Calculated properties

[HSE06] tetragonal SnCdGe2P4 [I-4], fixed CdZnGe2P4 cell: electronic DOS in a window of about ±0.2 eV centered on the Fermi energy = 0.452 states/eV per atom
[LDA] orthorhombic CoBiSe (cobalt bismuth selenide) [Pmn2_1], fixed CoBiTe cell: electronic DOS in a window of about ±0.2 eV centered on the Fermi energy = 0.554 states/eV per atom
[r2SCAN+rVV10] orthorhombic Sr2MnO3 (strontium manganese oxide) [Immm], under uniaxial strain of +0.5% in the [010] direction: electronic DOS in a window of about ±0.2 eV centered on the Fermi energy = 0.104 states/eV per atom, DOS spin polarization near E_F = 4.44 %, maximum atom-resolved spin moment = 3.230 Bohr magnetons
[PBEsol] trigonal Sc2Ru3Sn intermetallic [P-3m1]: electronic DOS in a window of about ±0.2 eV centered on the Fermi energy = 0.760 states/eV per atom, Voigt–Reuss–Hill shear modulus = 78.96 GPa, aggregate Young's modulus Y (VRH) = 206.3 GPa, single-crystal elastic constant C11 = 276.7 GPa, single-crystal elastic constant C12 = 126.6 GPa, single-crystal elastic constant C13 = 122.5 GPa
[r2SCAN] trigonal AuCuAl intermetallic [P3m1]: electronic DOS in a window of about ±0.2 eV centered on the Fermi energy = 0.241 states/eV per atom, mean Fermi velocity ⟨v_F⟩ = 10.67 10⁵ m/s, ħω_p (directional average) = 7.785 eV, intraband plasma energy for polarisation parallel to the basal plane = 8.114 eV, Drude plasma energy ħω_p along the c axis = 7.081 eV, directionally averaged resistivity–mean free path product = 9.737 10⁻¹⁶ Ω m²
[HSE06] tetragonal BaLiMg2 intermetallic [P4/mmm]: electronic DOS in a window of about ±0.2 eV centered on the Fermi energy = 0.932 states/eV per atom, mean Fermi velocity ⟨v_F⟩ = 4.015 10⁵ m/s, single-crystal elastic constant C11 = 33.17 GPa, single-crystal elastic constant C12 = 1.02 GPa, single-crystal elastic constant C13 = 10.08 GPa, single-crystal elastic constant C33 = 13.55 GPa
[BEEF-vdW] trigonal Nb3VC2P2 [P3m1]: electronic DOS in a window of about ±0.2 eV centered on the Fermi energy = 0.396 states/eV per atom
[r2SCAN] hexagonal HfCuAl intermetallic [P-6m2]: electronic DOS in a window of about ±0.2 eV centered on the Fermi energy = 0.524 states/eV per atom, ħω_p (directional average) = 4.542 eV, intraband plasma energy for polarisation parallel to the basal plane = 4.196 eV, Drude plasma energy ħω_p along the c axis = 5.163 eV, directionally averaged resistivity–mean free path product = 12.75 10⁻¹⁶ Ω m², resistivity–mean free path product in the basal plane = 14.75 10⁻¹⁶ Ω m²